compound  symmetry  case  method  remark  result
glassy Ga₂O₃  -  Ga atom (bonded to 5 O; 2.41 Å from the defect) at an O vacancy (charge 0; the missing O was bonded to 3 Ga; nearest metals Ga at 1.3 Å, Ga at 1.7 Å, Ga at 2.4 Å, Ga at 3.3 Å and Ga at 3.7 Å)  LAK on r2SCAN geometries  such values missed their lab check; a learned potential made the glass  C_Q (e²qQ/h) of ⁷¹Ga 11.4 MHz
Si₂₈B₆P₄O₇₅ glass (a borophosphosilicate with Si, B and P in the atomic proportions 14:3:2)  -  reaction B-O + H2 → B-H + H-O of one molecule with one B-O bond, attack on B with 3 O ligands, at one bond of length 1.37 Å selected for a low TS, leaving O attached to 1 B and 1 Si at 129° relative to the bond  rev-vdW-DF2 on r2SCAN+rVV10 geometries  the same calculation in r2SCAN+rVV10 missed its lab check on reaction energies; the glass is a bond-switching model  net reaction energy E_rxn (reference: molecule in vacuum and empty glass matrix, negative values favorable) 0.55 eV
wurtzite Al0.75Sc0.25N with B on 8.33% of the cation sites  -  (0001) film at -3% biaxial strain, one quasi-random Al32Sc12B4N48 cell  r2SCAN  the same calculation in r2SCAN+rVV10 missed its lab check  ε∞ (E ⊥ c) 4.87; ε∞ (E ∥ c) 5.07
reaction MoH2(Cp)* → MoH2* + (Cp)* on Mo(321)  -  -  RPBE//rev-vdW-DF2  the barrier may be far too high, as the path may not begin at the reactant's lowest pose; DFT didn't follow the whole path  activation energy from the adsorbed reactant 1.20 eV
m-hafnium oxide  -  point defect Irᵢ, lowest formation energy configuration for each q  HSE06  not checked against measurements  minimum eigenvalue of the elastic dipole tensor P(q = +1), electron chemical potential at the VBM (positive for a defect that expands the host) 6.4 eV; P_2 (principal elastic dipole components ordered P_1 ≤ P_2 ≤ P_3, positive = expansive), q = +1, E_F = E_VBM 12.7 eV; largest eigenvalue of the defect force-dipole tensor at charge +1, with the Fermi level at the valence band edge (positive when the defect expands the lattice) 22.1 eV
gas-phase ion-pair dissociation e⁻ + PdO₂ → PdO⁺ + O⁻ + e⁻  -  -  ωB97M-V//ωB97X-D3(BJ)  not checked against measurements; a ground state's spin is unsure; spin-contaminated  0 K thermochemical limit for the reaction 9.72 eV
amorphous InGaZnO4  -  O atom (bonded to 2 In, 1 Ga and 1 Zn; 2.97 Å from the defect) at an O vacancy holding two H (charge 0; as one H on metal and a hydroxyl; the missing O was bonded to 3 In; nearest metals In at 2.0 Å, In at 2.1 Å, In at 2.3 Å, Zn at 3.0 Å and Zn at 3.2 Å)  r2SCAN  not checked against measurements; a learned potential made the glass; it may ionize in a larger cell; includes a lasting rearrangement of the glass; with the core hole its sign may differ  initial-state chemical shift of the O 1s binding energy from its mean in the defect-free film 0.17 eV; initial-state contribution to the O 1s binding energy shift, referenced to the same atom with no defect present 0.48 eV
diamond cubic silicon  -  V_{Si}-Se_{Si} pair, N↑ − N↓ equivalent to 1 μB at q = +1 and 2 μB at q = 0  HSE06  the spin is unsure  generalised configuration coordinate offset ΔQ between the +1 and 0 charge states 3.61 amu^½ Å; maximum atomic displacement between charge states +1 and 0 0.28 Å
C substituting for Si at the coincidence interface of C54 TiSi2(001) with Si-terminated 3C-SiC(111)  -  substituting for Si 0.6 Å from the interface plane, one solute atom per 0.59 nm², matched at 3:7 surface cells, rotated by 10.7°, SiC strained by 1.6% and 1%, with a the shortest axis and c the longest  r2SCAN  not checked against measurements; an idealized interface, with no sites tried inside the SiC; the solute relaxes over 1 Å off that site  segregation energy E_seg (zero: solute substituting in bulk TiSi₂, negative: bound) -1.77 eV
dissociative electron attachment to gas-phase SbBr producing Sb⁻ and Br  -  -  ωB97M-V//ωB97X-D3(BJ)  not checked against measurements  0 K thermochemical limit for the reaction 1.51 eV
(111) face of bare gold  -  ordered monolayer of the alkyne C20H38 (R-C≡CH → RCC* + ½ H2, R = octadecyl), surface density 3.92 molecules per nm², 2 in each cell  optB88-vdW on rev-vdW-DF2 geometries  not checked against measurements; without the herringbone reconstruction  per-molecule reaction energy ΔE_r (from the uncoated surface and gaseous reactant, ΔE_r < 0 favorable) -1.81 eV
tetragonal GeSi₃  P4̄m2, No. 115  point defect Co_{Ge}, atomically ordered alloy  r2SCAN with HSE06 band edges  less sure for a partly filled d or f shell; this method missed its lab check  (+/0) CTL above the VBM 0.22 eV; (+/0) CTL below the CBM 0.71 eV; (0/-) CTL above the VBM 0.66 eV; (0/-) CTL below the CBM 0.26 eV
isolated neutral C–Ne diatomic system  -  lowest-lying state found, measured from the free-atom dissociation limit  scalar-relativistic CCSD(T)  not checked against measurements  interaction potential at an internuclear distance of 0.3 Å 670.4 eV; interaction potential at an internuclear distance of 0.35 Å 478.0 eV; interaction potential at an internuclear distance of 0.4 Å 342.4 eV; interaction potential at an internuclear distance of 0.45 Å 246.4 eV; interaction potential at an internuclear distance of 0.5 Å 178.7 eV; interaction potential at an internuclear distance of 0.6 Å 96.75 eV
amorphous ternary oxide containing gallium and zinc in a mole ratio of 1 to 1  -  Ga atom (bonded to 4 O; 2.71 Å from the defect) at interstitial H (charge +1; as a hydroxyl; nearest metals Ga at 2.2 Å, Zn at 2.4 Å, Zn at 2.5 Å, Zn at 2.6 Å and Ga at 2.7 Å)  HSE06 on r2SCAN geometries  such values missed their lab check; a learned potential made the glass  C_Q (e²qQ/h) of ⁷¹Ga 11.7 MHz
m-zirconia  -  point defect Cr_{Zr}, N↑ − N↓ equivalent to 3 μB at q = -1 and 4 μB at q = -2  r2SCAN + one-dimensional multiphonon theory with HSE06 coupling  one vibration describes it poorly; the host also self-traps holes; from an extrapolated curve; other routes probably dominate; such values missed their lab check badly, and real capture can be far faster  direct multiphonon hole capture cross-section at 300 K, charge state -2 7.3e-23 cm²
Pt(111) with 5.6 Cl per nm² on its terrace  -  etch step *PtCl + *Cl → PtCl2(g) (the Pt is an adatom, and takes Cl from the terrace), 1.07 nm² cell  RPBE//r2SCAN+rVV10  not checked against measurements; its electronic state is in doubt; the saddle may be that of another motion  activation energy 0.10 eV; reverse barrier from the adsorbed products 0.20 eV
non-crystalline In–Ga–Zn oxide with [In]:[Ga]:[Zn] = 2:3:1  -  O atom (bonded to 2 In, 1 Ga and 1 Zn at 1.87 to 2.31 Å), pristine structure from quench run 1  HSE06 on r2SCAN geometries  such values missed their lab check; a learned potential made the glass  C_Q(¹⁷O) 3.45 MHz
a-SiO₂ (4.1 OH/nm²)  -  methoxo(methyl)bis(methylcyclopentadienyl)hafnium adsorbed on a full inhibitor layer of trimethoxy(propyl)silane (bound by Si(nPr)(OMe)3 + H* → SiC5H13O2* + CH4O; 2.8 per nm²), 1.45 nm² surface unit cell  HSE06-D3(BJ)//r2SCAN+rVV10  not checked against measurements; one patch of a glass that a learned potential made; the slab has a lower form  E_ads of the molecule (negative = bound) -0.75 eV
CoSi2  Fm-3m  jump of one host Co atom into a neighboring Co vacancy, 3.76 Å jump with fractional vector 0, 0.5, 0.5  PBEsol + a wind-force scattering model  the same calculation in r2SCAN missed its lab check; its sign is often wrong in transition metals; the jump passes through an intermediate minimum  K (= Z*_w·ρ, j ∥ jump direction, negative along the electron flow) -529 μΩ·cm
amorphous Si₂N₂O (1.7 NH₂/nm², 3.4 OH/nm², 3.4 NH/nm²)  -  reaction N-H* + Ge2H6 → N-GeH3* + GeH4, 1.18 nm² surface unit cell  HSE06-D3(BJ)//r2SCAN+rVV10  r2SCAN+rVV10 missed its lab check on barriers; a higher saddle may lie on the way; an approximate top, which may be no true saddle; its edge-sharing tetrahedra may be unusually reactive; one patch of a glass that a learned potential made; the slab has a lower form  reaction barrier from the adsorbed state 1.77 eV; saddle-point energy relative to the isolated reactants 1.17 eV
bare ruthenium(0001)  -  reaction SiH3(NiPr2) → SiH3* + NiPr2* (SiH3(NiPr2) = (diisopropylamino)silane), 1.01 nm² surface unit cell  r2SCAN+rVV10  -  minimum possible magnitude of the transition state's imaginary frequency 223 cm-1
bare copper(111)  -  reaction [C2H5O]* + Hf(MeCp)2Me(OMe) → Me* + [C2H5O]Hf(MeCp)2(OMe) (Hf(MeCp)2Me(OMe) = methoxo(methyl)bis(methylcyclopentadienyl)hafnium) at a full inhibitor layer of ethanol (bound by EtOH → C2H5O* + ½ H2; 4.7 per nm²), less one molecule per cell,, 1.48 nm² surface unit cell  optB88-vdW//r2SCAN+rVV10  not checked against measurements; a higher saddle may lie on the way; an unconfirmed saddle  saddle-point energy relative to the isolated reactants 0.05 eV; reaction barrier from the adsorbed state 1.22 eV
Cl-terminated Ge(110)  -  reaction P(SiH3)3(g) + Cl* → P(SiH3)2* + SiH3Cl(g) (exchange with a surface group; the two bonds swap partners) at a surface Ge atom, surface cell area 1.36 nm²  rev-vdW-DF2//r2SCAN+rVV10  not checked against measurements; includes a rearrangement after desorption; includes the strain of a crowded layer  effective energy barrier including the desorption step (largest climb from any state to any later state) 2.11 eV
W_5/c-TaN(100) (clean surface, distorted cubic substrate)  -  minimum-energy surface-parallel geometry  PBEsol  a soft, vacancy-free slab, unlike the real crystal  d_min(W-W) in the cluster 2.47 Å; d_min to surface N 1.97 Å; Q_Bader of the cluster 0.41 e; cluster net spin magnetic moment from Hirshfeld analysis 0.0 μB; E_adh, frozen free-cluster reference (positive = bound) 17.50 eV
the reaction Zr(N(CH3)2)* + H* → Zr* + HN(CH3)2* on Si-terminated ZrSi2(021) (axes c < a < b)  -  -  r2SCAN+rVV10//rev-vdW-DF2  the same calculation in rev-vdW-DF2 missed its lab check  activation energy relative to the separately adsorbed reactants 2.26 eV
aqueous half-reaction [MoOF3(OH)(H2O)]⁻ + e⁻ ⇌ [MoF3(OH)3]²⁻  -  -  ωB97M-V/SMD//B3LYP-D4 with 12 explicit outer waters  the method's mean absolute error on like measurements is 0.19 V; a species may have a lower form  E⁰ vs. standard hydrogen electrode -0.56 V
anatase titanium dioxide  I4₁/amd, No. 141  V_{Ti}-V_{O} pair, charge -2, atom: Ti with 5 O at 1.78 to 1.95 Å, 2.2 Å from the defect  PBEsol ΔSCF on r2SCAN geometries  such values missed their lab check, which had only other elements; HSE06 may give another structure  Ti 2p binding energy shift with respect to the pristine bulk -0.47 eV
cubic aluminum antimonide  F4̄3m, No. 216  point defect Oᵢ, q = -2, without phonon-carrier scattering  PBEsol (partly with r2SCAN force constants) + T-matrix and Boltzmann transport  the same calculation in r2SCAN missed its lab check on dopants that give free carriers; the defect's scattering is probably a little low  lattice thermal conductivity at 300 K for a defect concentration of 1 × 10¹⁷ cm⁻³ 40.6 W/(m·K); κ_ph (T = 300 K, n_def = 1 × 10¹⁸ cm⁻³) 39.6 W/(m·K); κ_ph (T = 300 K, n_def = 1 × 10¹⁹ cm⁻³) 32.7 W/(m·K); 300 K lattice thermal conductivity at a defect density of 1E20 cm-3 16.5 W/(m·K); phonon thermal conductivity at 300 K and a defect density of 1 × 10²¹ cm⁻³ 6.30 W/(m·K)
amorphous In-Ga-Zn oxide (In:Ga:Zn = 2:1:2)  -  In atom (bonded to 5 O; to 6 O without the defect; 2.54 Å from the defect) at an O vacancy (charge +2; the missing O was bonded to 3 In; nearest metals In at 2.5 Å, In at 2.5 Å, In at 2.5 Å, In at 3.3 Å and Zn at 3.4 Å)  HSE06 on r2SCAN geometries  such values missed their lab check, which had only other elements; a learned potential made the glass; includes a lasting rearrangement of the glass; the sign means little, as η is near 1  ¹¹⁵In NQCC (C_Q) -314 MHz
MoOCl₄···SiF(OH)(OSiH₃)₂ precursor complex for gas-phase conversion to MoO(OSiF(OSiH₃)₂)Cl₃ and HCl  -  singlet; second reactant: a molecular model of a silanol beside a fluoride; surface modeled: silica  ωB97X-D3(BJ)  -  entropy minus the summed entropies of the isolated reactants, all at 1 bar and 298 K -199.6 J/(mol K); sum of Hirshfeld charges on the atoms of the first reactant 0.01 e
CHCO* → CH* + CO* on Rh(211)  -  -  rev-vdW-DF2  -  breaking C–C bond length in the transition state 1.64 Å; TS imaginary mode frequency with a frozen slab (absolute value) 283 cm-1; net charge on the adsorbate at the saddle point (Bader partitioning) -0.44 e; change in forward activation energy on including zero-point energy -0.06 eV
gas-phase reaction Hf(NMe2)3(OEt) → Hf(NMe2)2(OEt) + NMe2  -  -  ωB97M(2)//PBE0-D3(BJ)  not checked against measurements  bond dissociation enthalpy at 298 K 394.0 kJ/mol